Simulation summary

HfMnCoPt intermetallic (Pmmm), -0.5% biaxial strain parallel to (001); GGA-PBEsol; electronic DOS in a window of about ±0.2 eV centered on the Fermi energy: 0.608 states/eV per atom; ⟨v_F⟩: 3.709 10⁵ m/s; spin polarization around the Fermi energy: -65.69 %; largest atomic spin magnetic moment: 3.128 μ_B; strain energy: 0.620 meV/atom; average in-plane stress (σ_xx + σ_yy)/2 (tensile > 0): -1.474 GPa
yttrium titanium nitride (Y5Ti3N8) (R-3m), [1-100] axis strained uniaxially by +0.8%; AM05; electronic DOS in a window of about ±0.4 eV centered on the Fermi energy: 0.285 states/eV per atom
NiAuIn3 intermetallic (P2/m); N12; electronic DOS in a window of about ±0.2 eV centered on the Fermi energy: 0.344 states/eV per atom
manganese platinum selenide (MnPt2Se6) (C2/m), moments aligned ferromagnetically; r2SCAN+rVV10; V/N: 22 A^3/atom
CoRu2Cu intermetallic (P4/mmm); WC (remark: doubtful: it includes the strain energy of another functional's geometry); ΔE_f: 0.3 eV/atom
V2RhCo intermetallic (P4/mmm); SCAN+rVV10; electronic DOS in a window of about ±0.2 eV centered on the Fermi energy: 1.111 states/eV per atom; ⟨v_F⟩: 3.325 10⁵ m/s
AgSeO3 (P21/m); GGA-PBEsol (remark: without LO-TO splitting); ω_max(Γ): 760 1/cm
Ni6ZnSn intermetallic (P-6m2); GGA-PBEsol; ΔE_f: -0.2 eV/atom
barium calcium magnesium phosphide (BaCaMg4P4) (Cmme); GGA-PBEsol; hole effective mass m_h* harmonically averaged over directions: 0.471 m_0
palladium nickel boride (PdNi2B) (Cmcm); BLYP; electronic DOS in a window of about ±0.2 eV centered on the Fermi energy: 0.605 states/eV per atom
Nb2TiTa2C5 (R3m), at 2 GPa; r²SCAN; electronic DOS in a window of about ±0.2 eV centered on the Fermi energy: 0.295 states/eV per atom
lanthanum cobalt platinum carbide (La2CoPtC) (P4/mmm); HSE; V/N: 20 A^3/atom
ordered In0.8Al0.2As (Cm); HSE; V/N: 27 A^3/atom
C10H2I2O2S2 (C2/c); r2SCAN+rVV10; hole effective mass m_h* harmonically averaged over directions: 1.727 m_0
PdCo2Ge2 (P4/mbm); rSCAN; electronic DOS in a window of about ±0.2 eV centered on the Fermi energy: 0.552 states/eV per atom
CdMnOS (Pmmn), moments aligned ↑↑↓↓; LDA; largest atomic spin magnetic moment: 3.009 μ_B; energy relative to the solution from a ferromagnetic initial guess: 18.18 meV per Mn atom